At the r2SCAN meta-GGA level, an O atom (bonded to 2 In and 1 Ga; 3.28 Å from the defect) at an O vacancy holding one H (charge -1; as H on metal; the missing O was bonded to 1 In, 1 Ga and 1 Zn; nearest metals Zn at 1.6 Å, In at 2.0 Å, Ga at 2.5 Å, Zn at 3.1 Å and Zn at 3.5 Å) in amorphous phase of InGaZnO4 (270 K/ps quench) (remark: such values missed their lab check; a learned potential made the glass; it may ionize in a larger cell; metals trap two of the electrons, and in HSE06 such forms are almost never as stable as charge +1; includes a lasting rearrangement of the glass) shows an oxygen-17 quadrupolar coupling C_Q of 4.26 MHz and an asymmetry ηQ of the quadrupole coupling tensor of 0.25.